{"formula": "Ta2NbSi6", "sg": "C222, #21", "case": "(001) facet, film 6.6 angstroms in thickness", "xc": "PBE", "density of states within about 0.2 eV of the Fermi level [states/eV per atom]": 0.816}
{"formula": "La2NiSi3", "sg": "P-6m2, #187", "case": "(11-20) facet, film 6.0 angstroms in thickness", "xc": "PBE", "density of states within about 0.2 eV of the Fermi level [states/eV per atom]": 0.904}
{"formula": "SrCo2As2", "sg": "I4/mmm, #139", "case": "(101) facet, film 3.8 angstroms in thickness", "xc": "r2SCAN", "density of states within about 0.2 eV of the Fermi level [states/eV per atom]": 0.625, "spin polarisation near the Fermi level [%]": -27.27, "largest spin moment on one atom [μB]": 1.536}
{"formula": "palladium (Pd)", "case": "(111) facet, film 4.5 angstroms in thickness", "xc": "LDA", "density of states within about 0.2 eV of the Fermi level [states/eV per atom]": 2.338}
{"formula": "copper monoxide (CuO)", "case": "slab model of the (101) surface, thickness: approx. 8 Å", "xc": "r2SCAN", "density of states within about 0.2 eV of the Fermi level [states/eV per atom]": 0.691}
{"formula": "MoNi", "case": "slab model of the (001) surface, thickness ≈ 11 Å, indexed as {001} in the underlying tetragonal cell, W substituted for the outermost Mo", "xc": "WC", "density of states within about 0.2 eV of the Fermi level [states/eV per atom]": 1.539, "largest spin moment on one atom [μB]": 0.000}
{"formula": "α-Ti", "sg": "P63/mmc", "case": "(11-20) surface, 5.8 Å film", "xc": "PBE", "remark": "doubtful", "density of states within about 0.2 eV of the Fermi level [states/eV per atom]": 1.191}
{"formula": "RhCo2", "sg": "Immm", "case": "(010) surface, 7.2 Å film", "xc": "PBEsol", "density of states within about 0.2 eV of the Fermi level [states/eV per atom]": 1.472, "spin polarisation near the Fermi level [%]": -50.67, "largest spin moment on one atom [μB]": 1.916}